Computed values

LiSrIrH6 (space group F-43m, no. 216) by DFT-PBEsol => min. optical phonon freq. at Γ (imag. as negative) 113.5 1/cm, mean high-frequency relative permittivity 4.080, n_∞ (orientational average) 2.020, birefringence (n_e − n_o) 0.000